DFT results

When silver gallium chromium selenide (AgGaCr4Se8) in F-43m (at 300 K) is calculated with r2SCAN meta-GGA, the third-order force as a percentage of the second-order force for classical thermal displacements is 17, the 4ph percentage of the scattering rate of heat-carrying modes is 6 and the 100 × κC/(κP + κC) is 4.
When chalcopyrite GaAgTe2 (at 300 K) is calculated with r²SCAN+rVV10, the third-order force as a percentage of the second-order force for classical thermal displacements is 23, the 4ph percentage of the scattering rate of heat-carrying modes is 27 and the 100 × κC/(κP + κC) is 6.
When orthorhombic CuSrO2 (at 600 K) is calculated with r2SCAN meta-GGA, the third-order force as a percentage of the second-order force for classical thermal displacements is 25, the 4ph percentage of the scattering rate of heat-carrying modes is 10 and the 100 × κC/(κP + κC) is 10.
When zirconium selenide (ZrSe3) in P2_1/m (at 600 K) is calculated with r²SCAN+rVV10, the third-order force as a percentage of the second-order force for classical thermal displacements is 25, the 4ph percentage of the scattering rate of heat-carrying modes is 18 and the 100 × κC/(κP + κC) is 6.
We ran r²SCAN+rVV10 on CuSeO3 in P2_1/c (at 600 K) and found that its third-order force as a percentage of the second-order force for classical thermal displacements is 23, its 4ph percentage of the scattering rate of heat-carrying modes is 14 and its 100 × κC/(κP + κC) is 22.
We ran r²SCAN+rVV10 on La2S3 in Pnma (at 300 K) and found that its third-order force as a percentage of the second-order force for classical thermal displacements is 15, its 4ph percentage of the scattering rate of heat-carrying modes is 4 and its 100 × κC/(κP + κC) is 7.
When nickel platinum silicide (Ni7PtSi8) in P-1 (at 300 K) is calculated with r2SCAN meta-GGA, the third-order force as a percentage of the second-order force for classical thermal displacements is 17 and the 4ph percentage of the scattering rate of heat-carrying modes is 2.
We ran r2SCAN meta-GGA on potassium lanthanum niobium oxide (KLa2NbO6) in C2/m (at 300 K) and found that its third-order force as a percentage of the second-order force for classical thermal displacements is 15, its 4ph percentage of the scattering rate of heat-carrying modes is 4 and its 100 × κC/(κP + κC) is 11.
We ran r2SCAN meta-GGA on CaAs2O6 in P63/mcm (at 300 K) and found that its third-order force as a percentage of the second-order force for classical thermal displacements is 11, its 4ph percentage of the scattering rate of heat-carrying modes is 3 and its 100 × κC/(κP + κC) is 3.
We ran r²SCAN+rVV10 on InCdSbTe in R3m (at 600 K) and found that its third-order force as a percentage of the second-order force for classical thermal displacements is 30, its 4ph percentage of the scattering rate of heat-carrying modes is 37 and its 100 × κC/(κP + κC) is 4.
When MnGeO4 in Cmmm (at 600 K) is calculated with r²SCAN+U, the third-order force as a percentage of the second-order force for classical thermal displacements is 16, the 4ph percentage of the scattering rate of heat-carrying modes is 8 and the 100 × κC/(κP + κC) is 2.
When Au7P10I in P-31m (at 300 K) is calculated with r2SCAN meta-GGA, the third-order force as a percentage of the second-order force for classical thermal displacements is 17, the 4ph percentage of the scattering rate of heat-carrying modes is 27 and the 100 × κC/(κP + κC) is 4.
We ran r2SCAN meta-GGA on SmOF in Pnma (at 300 K) and found that its third-order force as a percentage of the second-order force for classical thermal displacements is 14, its 4ph percentage of the scattering rate of heat-carrying modes is 23 and its 100 × κC/(κP + κC) is 17.
When Zr3O3N2 in Cm (at 300 K) is calculated with r2SCAN meta-GGA, the third-order force as a percentage of the second-order force for classical thermal displacements is 13, the 4ph percentage of the scattering rate of heat-carrying modes is 7 and the 100 × κC/(κP + κC) is 4.
We ran r2SCAN meta-GGA on Sr2TiO(PO4)2 in Cc (at 600 K) and found that its third-order force as a percentage of the second-order force for classical thermal displacements is 18, its 4ph percentage of the scattering rate of heat-carrying modes is 19 and its 100 × κC/(κP + κC) is 47.
We ran r2SCAN meta-GGA on lanthanum copper hafnium nitride (LaCuHf2N4) in Cmcm (at 600 K) and found that its third-order force as a percentage of the second-order force for classical thermal displacements is 19, its 4ph percentage of the scattering rate of heat-carrying modes is 17 and its 100 × κC/(κP + κC) is 19.